Computed values

Crystal; Space group; Functional; Optical dielectric constant calculated with r2SCAN
potassium gold chloride (KAuCl2); I4/mcm; r²SCAN; 3.32